First-principles data

formula; space group; system; method; vacuum work function [eV]
(001)-oriented tetragonal ordered ZnSn0.5Ge0.5N2 surface; I-4; top layer Sn (out of ZnSn), then 2 N; r²SCAN; 5.16